r2SCAN meta-GGA run on InGaZnO₄ (amorphous, quench rate = 270 K/ps), Ga atom (bonded to 4 O at 1.84 to 1.92 Å), pristine, quenched model 5 (remark: such values missed their lab check; a learned potential made the glass) finished: ⁷¹Ga C_Q = 23.7 MHz, EFG tensor asymmetry = 0.69
r2SCAN meta-GGA run on a-In–Ga–Zn–O with cation ratio In:Ga:Zn = 1:1:4, Ga atom (bonded to 4 O; 3.82 Å from the defect) at an O vacancy (charge 0; the missing O was bonded to 2 In and 2 Zn; nearest metals In at 1.8 Å, In at 2.2 Å, Zn at 2.4 Å, Zn at 3.0 Å and Zn at 3.4 Å) (remark: such values missed their lab check; a learned potential made the glass; it may ionize in a larger cell) finished: ⁷¹Ga C_Q = -10.3 MHz, EFG tensor asymmetry = 0.60
r2SCAN meta-GGA run on a-In–Ga–Zn–O with cation ratio In:Ga:Zn = 1:2:1, Ga atom (with a share of the trapped electrons; neighbours O at 1.83, 1.92 and 2.01 Å; nearest metal Ga at 2.55 Å; 2.94 Å from the defect) at interstitial H (charge -1; as a hydroxyl; nearest metals Ga at 2.5 Å, Ga at 2.6 Å, Ga at 2.9 Å, Ga at 3.0 Å and Zn at 3.2 Å) (remark: such values missed their lab check; a learned potential made the glass; metals trap two of the electrons, and in HSE06 such forms are almost never as stable as charge +1) finished: ⁷¹Ga C_Q = -26.0 MHz, EFG tensor asymmetry = 0.56
HSE06 on r2SCAN geometries run on amorphous-phase Ga₂O₃, Ga atom (bonded to 5 O; 2.46 Å from the defect) at an O vacancy (charge +2; the missing O was bonded to 3 Ga; nearest metals Ga at 2.4 Å, Ga at 2.5 Å, Ga at 2.6 Å, Ga at 3.5 Å and Ga at 3.5 Å) (remark: such values missed their lab check; a learned potential made the glass; includes a lasting rearrangement of the glass) finished: ⁷¹Ga C_Q = 23.5 MHz
r2SCAN meta-GGA run on a-In–Ga–Zn–O with cation ratio In:Ga:Zn = 1:3:6, Ga atom (bonded to 4 O; 3.03 Å from the defect) at an O vacancy (charge +2; the missing O was bonded to 2 Ga and 2 Zn; nearest metals Zn at 2.4 Å, Ga at 2.4 Å, Zn at 2.5 Å, Ga at 3.0 Å and Zn at 3.1 Å) (remark: such values missed their lab check; a learned potential made the glass) finished: ⁷¹Ga C_Q = 20.1 MHz, EFG tensor asymmetry = 0.67
LAK on r2SCAN geometries run on amorphous Ga-Zn oxide (Ga:Zn = 2:1), Ga atom (bonded to 4 O; 3.65 Å from the defect) at an O vacancy (charge 0; the missing O was bonded to 2 Ga and 1 Zn; nearest metals Ga at 1.5 Å, Ga at 1.7 Å, Zn at 2.2 Å, Ga at 3.2 Å and Ga at 3.3 Å) (remark: such values missed their lab check; a learned potential made the glass) finished: ⁷¹Ga C_Q = 17.2 MHz
r2SCAN meta-GGA run on gallium zinc oxide (amorphous, 1 Ga per 1 Zn), Ga atom (bonded to 4 O; 2.76 Å from the defect) at interstitial H (charge -1; as a hydroxyl; nearest metals Ga at 2.4 Å, Zn at 2.4 Å, Ga at 2.7 Å, Ga at 2.8 Å and Ga at 2.8 Å) (remark: such values missed their lab check; a learned potential made the glass; metals trap two of the electrons, and in HSE06 such forms are almost never as stable as charge +1; includes a lasting rearrangement of the glass) finished: ⁷¹Ga C_Q = 16.4 MHz, EFG tensor asymmetry = 0.84
LAK on r2SCAN geometries run on amorphous In-Ga-Zn oxide (In:Ga:Zn = 3:1:2), Ga atom (bonded to 4 O at 1.83 to 1.89 Å), defect-free, quenched sample 1 (remark: such values missed their lab check; a learned potential made the glass) finished: ⁷¹Ga C_Q = -15.3 MHz
LAK on r2SCAN geometries run on indium gallium oxide (amorphous, 1 In per 5 Ga), Ga atom (neighbours O at 1.84, 1.89, 1.96, 2.00 and 2.03 Å; nearest metal Ga at 3.07 Å; 2.43 Å from the defect) at interstitial H (charge +1; as a hydroxyl; nearest metals Ga at 2.3 Å, Ga at 2.4 Å, Ga at 2.5 Å, Ga at 2.8 Å and Ga at 3.4 Å) (remark: such values missed their lab check; a learned potential made the glass; includes a lasting rearrangement of the glass) finished: ⁷¹Ga C_Q = -18.2 MHz, EFG tensor asymmetry = 0.62
r2SCAN meta-GGA run on gallium zinc oxide (amorphous, 1 Ga per 2 Zn), Ga atom (with a share of the trapped electrons; neighbours O at 1.89, 1.94 and 1.97 Å; nearest metal Zn at 2.36 Å; 2.51 Å from the defect) at interstitial H (charge -1; as a hydroxyl; nearest metals Ga at 2.3 Å, Ga at 2.5 Å, Ga at 2.6 Å, Zn at 3.1 Å and Zn at 3.1 Å) (remark: such values missed their lab check; a learned potential made the glass; metals trap two of the electrons, and in HSE06 such forms are almost never as stable as charge +1) finished: ⁷¹Ga C_Q = -25.2 MHz, EFG tensor asymmetry = 0.33
LAK on r2SCAN geometries run on a-In–Ga–Zn–O with cation ratio In:Ga:Zn = 1:4:1, Ga atom (bonded to 5 O; to 6 O without the defect; 3.82 Å from the defect) at an O vacancy holding one H (charge -1; as H on metal; the missing O was bonded to 3 Ga; nearest metals Ga at 1.8 Å, Ga at 2.0 Å, Ga at 2.3 Å, In at 2.8 Å and Ga at 2.9 Å) (remark: such values missed their lab check; a learned potential made the glass; metals trap two of the electrons, and in HSE06 such forms are almost never as stable as charge +1; includes a lasting rearrangement of the glass) finished: ⁷¹Ga C_Q = 10.0 MHz
HSE06 on r2SCAN geometries run on a-In–Ga–Zn–O with cation ratio In:Ga:Zn = 1:1:2, Ga atom (bonded to 4 O; 3.60 Å from the defect) at interstitial H (charge +1; as a hydroxyl; nearest metals Ga at 2.3 Å, Zn at 2.4 Å, Ga at 2.7 Å, Zn at 2.9 Å and Ga at 3.6 Å) (remark: such values missed their lab check; a learned potential made the glass) finished: ⁷¹Ga C_Q = -16.9 MHz
r2SCAN meta-GGA run on indium gallium oxide (amorphous, 1 In per 2 Ga), Ga atom (bonded to 5 O at 1.89 to 2.01 Å), pristine, quenched model 2 (remark: such values missed their lab check; a learned potential made the glass; the sign means little, as η is near 1) finished: ⁷¹Ga C_Q = -14.2 MHz, EFG tensor asymmetry = 0.97
LAK on r2SCAN geometries run on a-In–Ga–Zn–O with cation ratio In:Ga:Zn = 2:1:2, Ga atom (bonded to 4 O; to 5 O without the defect; 3.05 Å from the defect) at an O vacancy (charge +2; the missing O was bonded to 2 In and 1 Zn; nearest metals In at 2.1 Å, In at 2.4 Å, Zn at 2.7 Å, Ga at 3.1 Å and Zn at 3.4 Å) (remark: such values missed their lab check; a learned potential made the glass) finished: ⁷¹Ga C_Q = 13.2 MHz
HSE06 on r2SCAN geometries run on gallium zinc oxide (amorphous, 5 Ga per 1 Zn), Ga atom (bonded to 5 O; 2.50 Å from the defect) at interstitial H (charge -1; as a hydroxyl; nearest metals Ga at 2.5 Å, Ga at 2.6 Å, Ga at 2.6 Å, Ga at 2.7 Å and Ga at 2.8 Å) (remark: such values missed their lab check; a learned potential made the glass; metals trap two of the electrons, and in HSE06 such forms are almost never as stable as charge +1) finished: ⁷¹Ga C_Q = 13.3 MHz
r2SCAN meta-GGA run on indium gallium oxide (amorphous, 2 In per 1 Ga), Ga atom (bonded to 4 O; 2.37 Å from the defect) at interstitial H (charge -1; as a hydroxyl; nearest metals Ga at 2.4 Å, In at 2.4 Å, Ga at 2.4 Å, In at 2.7 Å and Ga at 2.7 Å) (remark: such values missed their lab check; a learned potential made the glass; the structure isn't a minimum in HSE06; metals trap two of the electrons, and in HSE06 such forms are almost never as stable as charge +1) finished: ⁷¹Ga C_Q = 23.2 MHz, EFG tensor asymmetry = 0.47
LAK on r2SCAN geometries run on indium gallium oxide (amorphous, 3 In per 1 Ga), Ga atom (bonded to 5 O; 3.93 Å from the defect) at an O vacancy holding one H (charge -1; as H on metal; the missing O was bonded to 3 In and 1 Ga; nearest metals In at 2.0 Å, Ga at 2.1 Å, In at 2.5 Å, In at 3.3 Å and In at 3.6 Å) (remark: such values missed their lab check; a learned potential made the glass; it may ionize in a larger cell; metals trap two of the electrons, and in HSE06 such forms are almost never as stable as charge +1; includes a lasting rearrangement of the glass) finished: ⁷¹Ga C_Q = -8.1 MHz
LAK on r2SCAN geometries run on a-In–Ga–Zn–O with cation ratio In:Ga:Zn = 1:3:2, Ga atom (bonded to 5 O at 1.90 to 2.07 Å), pristine, quenched model 1 (remark: such values missed their lab check; a learned potential made the glass) finished: ⁷¹Ga C_Q = 19.7 MHz
r2SCAN meta-GGA run on amorphous In-Ga-Zn oxide (In:Ga:Zn = 2:1:1), Ga atom (bonded to 4 O; 3.71 Å from the defect) at an O vacancy (charge 0; the missing O was bonded to 3 In and 1 Zn; nearest metals Zn at 1.8 Å, In at 1.9 Å, In at 2.1 Å, In at 2.2 Å and In at 3.6 Å) (remark: such values missed their lab check; a learned potential made the glass; includes a lasting rearrangement of the glass) finished: ⁷¹Ga C_Q = -10.9 MHz, EFG tensor asymmetry = 0.89